Calculated properties

According to DFT (LDA), K2SnBr3I3 (space group Fmm2) has a formation energy of -1.3 eV atom⁻¹.
According to DFT-PBEsol, ScVZn2 (space group P4/mmm) (ferromagnetic (110) sheets with alternating magnetization) has a net magnetization of 0.0 μB/atom.